At the PET-OMat-S (machine-learned potential) level, In<sub>3</sub>Au<sub>4</sub>Sb in Pmm2 (remark: doubtful: it relaxed to a cell whose proportions differ from the given one's by over 8%) shows an atomic volume of 22.2 Å³ per atom.
According to DFT (r2SCAN), RuV<sub>3</sub>Te<sub>6</sub> in R-3 (remark: not the ground state) has an atomic volume of 24.1 Å³ per atom.
At the DFT (r2SCAN) level, a Mn dopant on a Fe site (Mn<sub>Fe</sub>) (site 1 of 3) in Co<sub>5</sub>Fe<sub>3</sub> in P4mm (1/12 substitution) shows a DOS within ~0.4 eV of E<sub>F</sub> of 0.654 states/eV per atom, a spin polarization ratio near the Fermi energy of -58.38 %, a M<sub>tot</sub> per cell of 72.15 μ_B and a maximum atom-resolved spin moment of 3.425 μ_B.
According to DFT (PBEsol), the W<sub>2</sub>Ca<sub>3</sub>N<sub>6</sub>(101) surface in I4/mmm (3.8 Å thick) has a calculated band gap of 2.24 eV.
According to MEAM (force field), Co4Pd in R-3m has a compression modulus of 218 GPa.
At the hybrid DFT (HSE06) level, Si substituting for P (site 3 of 4) in Ga2Al5P4As3 in R3m (1 in 16) (remark: doubtful) shows a M<sub>tot</sub> per cell of 0.000 μ_B and a maximum atom-resolved spin moment of 0.000 μ_B.
According to rVV10, a 2D form of ZrS<sub>2</sub>I<sub>2</sub> in P-1 (layer count 1) has an enthalpy of formation of -1.15 eV atom⁻¹.
At the HSE06+D3(BJ) level, PtSn<sub>4</sub>S<sub>8</sub>Se<sub>2</sub> in P3m1 (remark: doubtful: it includes the strain energy of another functional's geometry) shows an enthalpy of formation of -0.55 eV atom⁻¹.
At the r²SCAN+D3(BJ) level, a sheet of Zr2Sn2S7Se in Pm (1 layer) shows a CBM depth below vacuum of 6.17 eV.
According to DFT (r2SCAN), a Ga dopant on an In site (Ga<sub>In</sub>) in InZn<sub>3</sub>Ca<sub>2</sub> in Cm (1/4 substitution) has a DOS within ~0.4 eV of E<sub>F</sub> of 0.437 states/eV per atom.
At the hybrid DFT (HSE06) level, the ZnTlCl<sub>3</sub>(001) surface in C2/m (14.6 Å thick) (remark: doubtful: the cell may not be fully relaxed) shows a calculated smallest valence-to-conduction band gap at the same k-point of 5.271 eV.
According to DFT (r2SCAN), a neutral vacancy on the Ga sublattice (V<sub>Ga</sub>) (site 3 of 4) in Al<sub>2</sub>Ga<sub>4</sub>N<sub>5</sub>P in Cm (periodic cell with 36 atoms) (remark: doubtful) has a M<sub>tot</sub> per cell of 1.072 μ_B.